1. P-3m1 TiS2(0001) on P-6c2 BaTiSi3O9(0001): r²SCAN+rVV10 with HSE06 band edges VBO (TiS2 relative to BaTiSi3O9) 3.54 eV, CBO (TiS2 relative to BaTiSi3O9) -0.91 eV
2. Ar(111)/Ta2O5(100) interface: r²SCAN+rVV10 with HSE06 band edges VBO (Ar relative to Ta2O5) -2.13 eV, CBO (Ar relative to Ta2O5) 3.60 eV
3. CaZnF4(101)/Nd2O2Se(01-11) interface: r²SCAN+rVV10 with HSE06 band edges (remark: 4f levels left out) VBO (CaZnF4 relative to Nd2O2Se) -4.85 eV, CBO (CaZnF4 relative to Nd2O2Se) -0.01 eV
4. Fm-3m PbS(100) on R3m BaTiO3(11-20): r²SCAN+rVV10 with HSE06 band edges VBO (PbS relative to BaTiO3) 2.91 eV
5. P42/nmc HfO2(001) on Pnma CaSnO3(010): r²SCAN+rVV10 with HSE06 band edges VBO (HfO2 relative to CaSnO3) -0.03 eV, CBO (HfO2 relative to CaSnO3) 2.06 eV
6. F-43m VFeSb(110) on R3m BaTiO3(11-20): r²SCAN+rVV10 with HSE06 band edges VBO (VFeSb relative to BaTiO3) 3.01 eV, CBO (VFeSb relative to BaTiO3) 0.78 eV
7. C2/m Ga2O3(100) on F-43m GaAs(110): r²SCAN+rVV10 with HSE06 band edges (remark: this method missed its lab check) VBO (Ga2O3 relative to GaAs) -2.53 eV, CBO (Ga2O3 relative to GaAs) 0.33 eV; vs experiment: the interface of Ga2O3 with GaAs: conduction band offset = 0.9 eV (in size); the interface of GaAs with Ga2O3: valence band offset = 2.6 eV (GaAs's edge is the higher, film, oxide grown by MBE, internal photoemission)
8. I-4 BPO4(100) on I41/amd HfSiO4(101): r²SCAN+rVV10 with HSE06 band edges VBO (BPO4 relative to HfSiO4) -4.87 eV, CBO (BPO4 relative to HfSiO4) -2.52 eV
9. Bi2S3(100)/Ga2AsP(100) [zincblende (110)] interface: r²SCAN+rVV10 with HSE06 band edges VBO (Bi2S3 relative to Ga2AsP) -1.34 eV
10. Fm-3m Xe(111) on R-3m YOF(0001): r²SCAN+rVV10 with HSE06 band edges VBO (Xe relative to YOF) -0.49 eV, CBO (Xe relative to YOF) -0.18 eV
11. cubic ZnS(110)/AgAlS2(110) interface: r²SCAN+rVV10 with HSE06 band edges (remark: this method missed its lab check) VBO (ZnS relative to AgAlS2) -0.44 eV, CBO (ZnS relative to AgAlS2) -0.23 eV
12. SiC(110) (F-43m)/Ga2AsP(112) [zincblende (110)] interface: r²SCAN+rVV10 with HSE06 band edges VBO (SiC relative to Ga2AsP) -1.41 eV, CBO (SiC relative to Ga2AsP) -0.94 eV
13. Fd-3m Si(110) on F-43m SiGe(110), fit 2: r²SCAN+rVV10 with HSE06 band edges (remark: this method missed its lab check) VBO (Si relative to SiGe) -0.44 eV, CBO (Si relative to SiGe) -0.33 eV; vs experiment: the interface of Si with Si0.5Ge0.5: valence band offset = 360 meV (Si0.5Ge0.5's edge is the higher, film, strained, on unstrained Si (y = 0), error 60 meV, in situ x-ray photoemission), conduction band offset = 165 meV, or 0.165 eV (Si0.5Ge0.5's edge is the higher, film, strained superlattice, on Si0.75Ge0.25 buffer, thermally activated vertical transport)
14. GaAs(110)/Ga2AsP(112) [zincblende (110)] interface, fit 2: hybrid DFT (HSE06) (remark: not checked against measurements) VBO (GaAs relative to Ga2AsP) 0.22 eV, CBO (GaAs relative to Ga2AsP) -0.21 eV
15. Pm-3m BaZrO3(100) on P41212 TeO2(101): r²SCAN+rVV10 with HSE06 band edges VBO (BaZrO3 relative to TeO2) 0.02 eV, CBO (BaZrO3 relative to TeO2) 0.58 eV
16. Ge(110)/Bi2Al4O9(100) interface: r²SCAN+rVV10 with HSE06 band edges VBO (Ge relative to Bi2Al4O9) 2.76 eV, CBO (Ge relative to Bi2Al4O9) -0.43 eV
17. Bi2Te2Se(0001)/SiC(110) (F-43m) interface: r²SCAN+rVV10 with HSE06 band edges VBO (Bi2Te2Se relative to SiC) 0.50 eV
18. CaGeN2(001)/As2Te3(001) interface: r²SCAN+rVV10 with HSE06 band edges VBO (CaGeN2 relative to As2Te3) -0.46 eV, CBO (CaGeN2 relative to As2Te3) 2.89 eV
19. PbS(100)/Ba3In2O6(001) interface: r²SCAN+rVV10 with HSE06 band edges VBO (PbS relative to Ba3In2O6) 2.27 eV
20. Ag2MoO4(110)/Ca2SnO4(101) interface: r²SCAN+rVV10 with HSE06 band edges VBO (Ag2MoO4 relative to Ca2SnO4) 0.01 eV, CBO (Ag2MoO4 relative to Ca2SnO4) -0.97 eV
21. GaAs(110)/Ga7Te10(01-12) interface: r²SCAN+rVV10 with HSE06 band edges VBO (GaAs relative to Ga7Te10) 0.08 eV, CBO (GaAs relative to Ga7Te10) -0.10 eV
22. 4H SiC(0001)A on P-3m1 ZrS2(0001): r²SCAN+rVV10 with HSE06 band edges VBO (SiC relative to ZrS2) -1.52 eV, CBO (SiC relative to ZrS2) -0.05 eV
23. BaCu2Se2(001)/Ba3P14(10-1) interface: r²SCAN+rVV10 with HSE06 band edges VBO (BaCu2Se2 relative to Ba3P14) 0.75 eV, CBO (BaCu2Se2 relative to Ba3P14) 0.00 eV
24. Ba2ZnO3(001)/MgO(100) interface: r²SCAN+rVV10 with HSE06 band edges VBO (Ba2ZnO3 relative to MgO) 0.47 eV, CBO (Ba2ZnO3 relative to MgO) -1.75 eV
25. LaN(100)/Ba2ZrS4(001) interface: r²SCAN+rVV10 with HSE06 band edges VBO (LaN relative to Ba2ZrS4) 1.05 eV, CBO (LaN relative to Ba2ZrS4) 0.33 eV
26. ZnTe(100)/K2UO4(001) interface: r²SCAN+rVV10 with HSE06 band edges VBO (ZnTe relative to K2UO4) 2.17 eV, CBO (ZnTe relative to K2UO4) 0.92 eV
27. Ba3P2O8(01-15)/ZnAl2Se4(100) interface: r²SCAN+rVV10 with HSE06 band edges VBO (Ba3P2O8 relative to ZnAl2Se4) 0.26 eV, CBO (Ba3P2O8 relative to ZnAl2Se4) 4.09 eV
28. Al4C3(0001)/SrMg2Bi2(0001) interface: r²SCAN+rVV10 with HSE06 band edges VBO (Al4C3 relative to SrMg2Bi2) -1.07 eV, CBO (Al4C3 relative to SrMg2Bi2) 0.51 eV
29. Dy2O3(110)/PbSe(110) interface: r²SCAN+rVV10 with HSE06 band edges (remark: 4f levels left out) VBO (Dy2O3 relative to PbSe) -2.33 eV
30. Ibam Ba2ZnBi2(010) on Fm-3m TbN(100): r²SCAN+rVV10 with HSE06 band edges (remark: 4f levels left out) VBO (Ba2ZnBi2 relative to TbN) 1.31 eV, CBO (Ba2ZnBi2 relative to TbN) 0.61 eV
31. I-42d CuAlTe2(110) on F-43m CdS(110): hybrid DFT (HSE06) VBO (CuAlTe2 relative to CdS) 1.62 eV
32. MgAl2O4(111)/LuPO4(110) interface: r²SCAN+rVV10 with HSE06 band edges VBO (MgAl2O4 relative to LuPO4) 2.61 eV, CBO (MgAl2O4 relative to LuPO4) 1.59 eV